| Compound | Space group | Case | Functional | D(E) averaged from about 0.2 eV below to about 0.2 eV above EF [states/eV per atom] | Spin polarization around the Fermi energy [%] | Largest on-site spin moment [μ_B] |
|---|---|---|---|---|---|---|
| CrRu2 | C2/m | (001) surface, 18.1 Å film | DFT (LDA) | 1.102 | 5.07 | 1.595 |